Calculated properties

Pd4Ag2ZnGa in P4/mmm, on the lattice of Pd4Ag2ZnHg
functional: r2SCAN+SOC
density of states within about 0.2 eV of the Fermi level: 0.284 states/eV per atom